Formula, System, Method, Remark, Result
"amorphous Si₂N₂O surface bearing 1.7 NH₂ groups, 3.4 OH groups and 3.4 NH groups per square nanometer", "etch step (*N)(*O)2Si(NH2) + HF(g) + H2O(g) → (*N)(*O)SiF(NH2) + *OH + H2O(g) (HF breaking the Si-O back bond, with H2O as the proton's relay), Si site with initial bond lengths Si-O 1.63, 1.64 Å and Si-N 1.71, 1.72 Å, breaking the 1.63 Å bond, 1.18 nm² cell", r2SCAN+rVV10, "its edge-sharing tetrahedra may be unusually reactive; one patch of a glass that a learned potential made; one site of one small amorphous model; the surface is metastable, as it has a lower form", final-state length of the newly formed Si–F bond 1.60 Å; final-state length of the newly formed O–H bond 0.97 Å
"Si(110), with one H on each top Si atom", "etch step (*Si)(*SiH)Si(OH)2 + HF(g) → (*SiH)SiF(OH)2 + *SiH (HF breaking the Si-Si back bond; once the site has reacted with 1 H2O), 1.25 nm² cell", r2SCAN+rVV10, -, final-state length of the newly formed Si–F bond 1.60 Å; final-state length of the newly formed Si–H bond 1.49 Å